DFT results

Compound, Symmetry, System, Method, Remark, Result
CaAgGaSb2, P3m1, "Lu substituting for Ca, 1 in 6", DFT-PBEsol, -, lattice constant a 4.527 Å; lattice constant c 7.266 Å; mean distance from the doped site to its 12 nearest neighbours 3.408 Å; change in volume per atom -1.218 %
InGa2Al3N6, P3m1, "Cd_Ga (site 2 of 2), 1 in every 6 substituted", SCAN, -, theoretical widest gap near the Fermi level 1.630 eV; theoretical gap between filled and empty levels 0.000 eV
W4SSe7, Cm, "two-dimensional crystal, 2-layer slab", rev-vdW-DF2, doubtful, electron affinity 3.77 eV
TaNbP2, Pc, -, DFT-PBEsol, without LO-TO splitting, highest zone-center phonon frequency 414 cm⁻¹
full-Heusler Co2FeAl, -, "Va_Al^0, 32 atoms per supercell", DFT-PBEsol, "doubtful: the average over energy may be far from the value at the Fermi level itself, and can even change the other way", spin polarisation near the Fermi level -4.61 %
GeCr2SiSe6, -, "In_Si in a sheet, 1 in every 4 substituted", DFT-PBE, -, net spin moment of the cell 23 μB; largest spin moment on one atom 2.845 μB
W4Mo3N7, P-6m2, "Nb_Mo (site 2 of 2), 11.1% Nb substitution", DFT (r2SCAN), -, lattice constant a 2.867 Å; lattice constant c 20.16 Å; mean distance from the doped site to its 6 nearest neighbours 2.216 Å; change in volume per atom 0.303 %
MgCdAl2In2S8, Imm2, -, DFT (r2SCAN), doubtful, hole mass (harmonic mean over directions) 1.104 m_e